We ran DD-PBE0 on HSE06 geometries on a substitutional nickel impurity at the tin site (NiSn) in tetragonal rutile SnO2 (charge +1, spin 1/2, about C2v symmetry, nucleus: O with 1 Ni at 1.85 Å and 2 Sn at 2.11 Å, 3.78 Å from the atom with the most spin) and found that its isotropic ¹⁷O hyperfine coupling a is 4.86 MHz, its axial ¹⁷O hyperfine coupling b (A∥ = a + 2b) is 2.80 MHz and its net spin on the atom (in its Voronoi cell) is -0.010 electrons.

We ran PBEsol on HSE06 geometries on an oxygen–lanthanum defect pair (O_i–La_Al) in α-Al2O3 (charge +2, spin 1, about C1 symmetry, nucleus: O with 3 Al at 1.88 to 2.01 Å and 1 O at 2.10 Å, with the most spin) and found that its isotropic ¹⁷O hyperfine coupling a is -17.2 MHz, its axial ¹⁷O hyperfine coupling b (A∥ = a + 2b) is -34.9 MHz, its quadrupole coupling eQVzz/h of ¹⁷O is -6.36 MHz and its net spin on the atom (in its Voronoi cell) is 0.435 electrons.

We ran r2SCAN on HSE06 geometries on a phosphorus–carbon defect pair (PSi–CN) in sinoite (Si2N2O) (charge -1, spin 1/2, about C1 symmetry, nucleus: O with 1 Si at 1.63 Å and 1 P at 1.74 Å, 1.74 Å from the atom with the most spin) (remark: this charge is never the stable one; in a test radical the isotropic part was over 25% off the all-electron value) and found that its isotropic ¹⁷O hyperfine coupling a is -130 MHz and its axial ¹⁷O hyperfine coupling b (A∥ = a + 2b) is -25.3 MHz.

When a zinc–magnesium defect pair (ZnGa–MgGa) in monoclinic Ga2O3 (charge 0, spin 1, on the Ga site with 4 O at a mean 1.84 Å and the Ga site with 6 O at a mean 2.00 Å, about C1 symmetry, nucleus: O with 1 Ga at 1.89 Å, 1 Zn at 1.98 Å and 1 Mg at 2.07 Å, with the most spin) is calculated with r2SCAN on HSE06 geometries (remark: the ground state is unsure; in a test radical the isotropic part was over 25% off the all-electron value), the isotropic ¹⁷O hyperfine coupling a is -48.5 MHz and the axial ¹⁷O hyperfine coupling b (A∥ = a + 2b) is -54.4 MHz.

When a fluorine–barium defect pair (F_i–Ba_Hf) in monoclinic HfO2 (P21/c, no. 14) (charge 0, spin 1/2, about C1 symmetry, nucleus: O with 2 Hf at 2.08 to 2.23 Å, 1 O at 2.33 Å and 1 Ba at 2.43 Å, with the most spin) is calculated with PBEsol on HSE06 geometries (remark: a lower, rearranged state exists), the isotropic ¹⁷O hyperfine coupling a is -27.9 MHz, the axial ¹⁷O hyperfine coupling b (A∥ = a + 2b) is -79.5 MHz, the quadrupole coupling eQVzz/h of ¹⁷O is -8.10 MHz and the net spin on the atom (in its Voronoi cell) is 0.521 electrons.

We ran PBEsol on HSE06 geometries on Al on Zr's site next to C on O's site in monoclinic ZrO2 (P21/c) (charge 0, spin 1/2, on the O site with 3 Zr at a mean 2.09 Å, about C1 symmetry, nucleus: O with 1 C at 1.45 Å and 3 Zr at 2.15 to 2.29 Å, 1.45 Å from the atom with the most spin) (remark: this charge is never the stable one) and found that its isotropic ¹⁷O hyperfine coupling a is -2.35 MHz, its axial ¹⁷O hyperfine coupling b (A∥ = a + 2b) is -13.3 MHz, its quadrupole coupling eQVzz/h of ¹⁷O is -5.87 MHz and its net spin on the atom (in its Voronoi cell) is 0.088 electrons.

We ran r2SCAN on HSE06 geometries on Al on Si's site next to a vacancy of O in HfSiO4 (I41/amd) (charge 0, spin 1/2, about Cs symmetry, nucleus: O with 1 Al at 1.72 Å and 2 Hf at 2.04 to 2.20 Å, 1.72 Å from the atom with the most spin, mean of 2 alike) (remark: in a test radical the isotropic part was over 25% off the all-electron value) and found that its isotropic ¹⁷O hyperfine coupling a is -15.5 MHz and its axial ¹⁷O hyperfine coupling b (A∥ = a + 2b) is -3.96 MHz.

We ran PBEsol on HSE06 geometries on W on Hf's site next to Y on Hf's site in HfZrO4 (Pc) (polar orthorhombic phase, Hf and Zr in alternate (001) planes, charge 0, spin 1/2, about C1 symmetry, nucleus: O with 1 W at 1.89 Å, 1 Zr at 2.21 Å and 1 Y at 2.35 Å, 1.89 Å from the atom with the most spin) and found that its isotropic ¹⁷O hyperfine coupling a is 1.49 MHz, its axial ¹⁷O hyperfine coupling b (A∥ = a + 2b) is -10.4 MHz, its quadrupole coupling eQVzz/h of ¹⁷O is 3.29 MHz and its net spin on the atom (in its Voronoi cell) is 0.074 electrons.

We ran r2SCAN on HSE06 geometries on a silicon–oxygen defect pair (SiAl–ON) in wurtzite AlN (P63mc, no. 186) (charge +1, spin 1/2, about Cs symmetry, nucleus: O with 3 Al at 1.82 Å, part of the defect, 2.6 Å from the atom with the most spin) (remark: this charge is never the stable one; in a test radical the isotropic part was over 25% off the all-electron value) and found that its isotropic ¹⁷O hyperfine coupling a is -159 MHz and its axial ¹⁷O hyperfine coupling b (A∥ = a + 2b) is -19.9 MHz.

We ran r2SCAN on HSE06 geometries on a substitutional germanium impurity at the lanthanum site (GeLa) in hexagonal La2O3 (charge -2, spin 1/2, about C1 symmetry, nucleus: O with 3 La at 2.24 to 2.33 Å, 2.66 Å from the atom with the most spin) (remark: this charge is never the stable one; in a test radical the isotropic part was over 25% off the all-electron value) and found that its isotropic ¹⁷O hyperfine coupling a is -10.4 MHz and its axial ¹⁷O hyperfine coupling b (A∥ = a + 2b) is -5.95 MHz.

We ran DD-PBE0 on HSE06 geometries on a gallium–copper defect pair (GaZn–CuZn) in wurtzite ZnO (charge +1, spin 1/2, about C1 symmetry, nucleus: O with 1 Cu at 1.91 Å and 3 Zn at 1.98 to 1.99 Å, 1.91 Å from the atom with the most spin) and found that its isotropic ¹⁷O hyperfine coupling a is -39.5 MHz, its axial ¹⁷O hyperfine coupling b (A∥ = a + 2b) is -16.9 MHz, its quadrupole coupling eQVzz/h of ¹⁷O is -1.87 MHz and its net spin on the atom (in its Voronoi cell) is 0.095 electrons.

When a sodium–nitrogen defect pair (NaMg–NO) in MgO (Fm-3m, no. 225) (charge 0, spin 1, about C2v symmetry, nucleus: O with 6 Mg at 2.09 to 2.13 Å, 2.92 Å from the atom with the most spin, mean of 4 alike) is calculated with r2SCAN on HSE06 geometries (remark: in a test radical the isotropic part was over 25% off the all-electron value), the isotropic ¹⁷O hyperfine coupling a is -3.49 MHz and the axial ¹⁷O hyperfine coupling b (A∥ = a + 2b) is -3.73 MHz.